Simulation summary

## TaF5 on the bare RuAl(110) surface, coverage 1.00 per nm², intact
vdW-DF2 results
minimum Ta-Ru distance between adsorbate Ta and surface Ru: 2.83 Å